Computed values

| Formula | Case | Method | Remark | Charge state with minimum formation energy at the GaN VBM [e] | Most stable defect charge when the Fermi energy is at the bottom of the GaN conduction band [e] |
|---|---|---|---|---|---|
| (V_O + F) near the interface of polar-oriented GaN with overlying SiO2 | depth 1.2 Å in a-SiO2 from interface 1 with the Ga face (0001) of GaN | HSE | one site in one model; shallow levels aren't counted; includes a wider rearrangement of the stack | 1 | -1 |
| N-vacancy defect near the interface between Si3N4 and GaN(1-100) | 3.4 Å from interface 2 on the GaN side, site with 4 Ga neighbors | r²SCAN | one site in one model; shallow levels aren't counted | 1 | 0.00 |
| (V_N + 2H) defect near the interface of Al2O3 with the GaN(0001) substrate | 6.2 Å from the Al2O3/N-face GaN(000-1) interface (interface 2), on the GaN side | HISS | one site in one model; shallow levels aren't counted; the passivant doesn't stay bonded at the defect | 3 | -1 |